We ran LDA on IrO2 (space group Pa-3) and found that its Poisson's ratio (Hill average) is 0.305, its longitudinal speed of sound in a polycrystal is 6.632 km/s, its transverse speed of sound in a polycrystal is 3.515 km/s and its elastic Debye temperature is 554.9 K.
We ran r²SCAN on cubic Cu₃Mg (space group Pm3̄m) (in the unit cell of Cu₃Ag) and found that its Poisson's ratio (Hill average) is 0.315, its longitudinal speed of sound in a polycrystal is 5.012 km/s, its transverse speed of sound in a polycrystal is 2.607 km/s and its elastic Debye temperature is 369.6 K.
When ErNiAs (space group F-43m) is calculated with r²SCAN, the Poisson's ratio (Hill average) is 0.285, the longitudinal speed of sound in a polycrystal is 4.494 km/s, the transverse speed of sound in a polycrystal is 2.463 km/s and the elastic Debye temperature is 311.6 K.
We ran rev-vdW-DF2 on cubic HfPt₃ (space group Pm3̄m) (in the unit cell of CrPt₃) and found that its Poisson's ratio (Hill average) is 0.310, its longitudinal speed of sound in a polycrystal is 5.266 km/s, its transverse speed of sound in a polycrystal is 2.765 km/s and its elastic Debye temperature is 375.6 K.
When ScAl3N4 (space group P-43m) is calculated with GGA-PBEsol, the Poisson's ratio (Hill average) is 0.312, the longitudinal speed of sound in a polycrystal is 9.358 km/s, the transverse speed of sound in a polycrystal is 4.889 km/s and the elastic Debye temperature is 723.0 K.
When cubic palladium diphosphide (PdP₂) (space group Pa3̄) is calculated with GGA-PBEsol, the Poisson's ratio (Hill average) is 0.255, the longitudinal speed of sound in a polycrystal is 6.902 km/s, the transverse speed of sound in a polycrystal is 3.958 km/s and the elastic Debye temperature is 526.4 K.
We ran r²SCAN on cubic manganese(II) hexafluorotitanate (MnTiF₆) (space group Fm3̄m) and found that its Poisson's ratio (Hill average) is 0.330, its longitudinal speed of sound in a polycrystal is 6.577 km/s, its transverse speed of sound in a polycrystal is 3.313 km/s and its elastic Debye temperature is 442.9 K.
When cubic MgAu₂Ga (space group Fm3̄m) is calculated with GGA-PBEsol, the Poisson's ratio (Hill average) is 0.434.